Calculated properties

We ran r2SCAN+rVV10 on a Zn atom (bonded to 2 C, and to O of the surface) of intact adsorbed ZnEt2 on surface-fluorinated monoclinic HfO₂(001) bearing 7.6 bridging fluorine atoms per square nanometer (surface coverage 0.95 nm⁻²) (remark: one of several forms of this termination; the surface is metastable, as it has a lower form) and found that its shortest Zn-C bond distance is 1.94 Å, its longest Zn–C bond length is 2.02 Å, its Zn(adsorbate)-O(surface) bond distance is 2.06 Å and its perpendicular height above the outermost heavy atom of the adsorbate-free substrate is 1.7 Å.